Computed values

Compound, Symmetry, Theory, Result
ZrTiF6, No. 166, r2SCAN+U, avg. spin mag. moment per Ti (own + induced) 2 Bohr magnetons
K3Mo(PO4)2, P-3m1, r2SCAN+U, avg. spin mag. moment per Mo (own + induced) 3 Bohr magnetons
RbCoFe2Cl8, No. 2, DFT-r2SCAN, avg. spin mag. moment per Co (own + induced) 2.86 Bohr magnetons; avg. spin mag. moment per Fe (own + induced) 4.42 Bohr magnetons
Zr2Mo3Cr, R-3m, DFT-r2SCAN, avg. spin mag. moment per Cr (own + induced) 1.32 Bohr magnetons
CrSnVO6, No. 102, r2SCAN+U, avg. spin mag. moment per Cr (own + induced) 3 Bohr magnetons
Ta3V3Pt2, No. 155, DFT-r2SCAN, avg. spin mag. moment per V (own + induced) 0.78 Bohr magnetons
SrCoNbO5, C2/c, r2SCAN+U, avg. spin mag. moment per Co (own + induced) 4 Bohr magnetons
TlCuAsO4, C2/c, r2SCAN+U, avg. spin mag. moment per Cu (own + induced) 1 Bohr magnetons
Rb2K2IrO4, No. 12, DFT-r2SCAN, avg. spin mag. moment per Ir (own + induced) 3 Bohr magnetons
Cs2NiF5, No. 123, r2SCAN+U, avg. spin mag. moment per Ni (own + induced) 1 Bohr magnetons
Y2IrO6, No. 136, DFT-r2SCAN, avg. spin mag. moment per Ir (own + induced) 2.8 Bohr magnetons
EuAgBi, No. 194, r2SCAN+U, avg. spin mag. moment per Eu (own + induced) 6.99 Bohr magnetons